Simulation summary

the vacancy-ordered double perovskite Cs2WCl6(111) surface (12.2 Å slab) was studied in PBE, where its γ_surf equals 0.06 J/m^2.

Nitrogen-site boron (B_N) in CaN2 in I4/mmm (1 in every 16 substituted) was studied in LAK, where its average DOS within approximately ±0.4 eV of the Fermi level equals 0.444 states/eV per atom.

NaAg3Li4S4 in P-43m was studied in PBE, where its polycrystalline longitudinal elastic wave velocity vl equals 4.321 km/s, its transverse elastic wave velocity in the polycrystal equals 2.141 km/s and its Debye temperature from elastic wave velocities equals 270.4 K.

Sr2HfZrN4 in C2/m was studied in PBEsol, where its separation of the closest pair of atoms equals 2.242 Å.